First-principles data

Q: What does r2SCAN give for a neutral vacant cadmium site (Va_Cd) in ScCdInO4 [R3m, No. 160] (49-atom cell, from the pure elements)?
A: The defect formation enthalpy ΔHf is 6.01 eV.

Task: estimate the PW91 result for a neutral vacant arsenic site (Va_As) in half-Heusler TiCoAs (24-atom cell, from the pure elements).
Answer: defect formation enthalpy ΔHf 5.22 eV